First-principles data

* Sc3Hf2TiC4 in P3m1, dilute O solute: r2SCAN heat of solution of O on C's site -7.44 eV, heat of solution of O on C's site at saturation -0.59 eV, change of volume by one atom of O on C's site -5.4 Å³